Simulation summary

tetragonal FePt2Ag in P4/mmm, tetragonal
functional: PBEsol
lowest optical phonon at the zone centre (negative if imaginary): 79.50 cm⁻¹

tetragonal Al3PtAu2 in P4/mmm, tetragonal
functional: MACE-MPA-0 (machine-learned potential)
remark: doubtful: it relaxed to a cell whose proportions differ from the given one's by over 8%
lowest optical phonon at the zone centre (negative if imaginary): 32.78 cm⁻¹

tetragonal Mo6SnGa in P4/mmm, tetragonal
functional: PET-MAD-S 1.6 (machine-learned potential)
lowest optical phonon at the zone centre (negative if imaginary): 66.36 cm⁻¹

rhombohedral Ni3AgCu2In2 in R3m, rhombohedral
functional: MACE-MPA-0 (machine-learned potential)
lowest optical phonon at the zone centre (negative if imaginary): 59.11 cm⁻¹